Simulation summary

- CuAu-ordered In₀.₅Ga₀.₅P in #115: DFT-PBEsol single-crystal elastic constant C33 112.2 GPa, single-crystal elastic constant C44 52.43 GPa, Poisson's ratio from the Hill-averaged bulk and shear moduli 0.272, HV (empirical estimate) 6.103 GPa, speed of sound (longitudinal, polycrystalline) 5.339 km/s, transverse sound velocity vt of the polycrystalline aggregate 2.987 km/s
- TaNbP2 in Imm2, -3% biaxial strain in the (010) plane: PET-MAD-S 1.6 (machine-learned potential) mean atomic volume 15 A^3/atom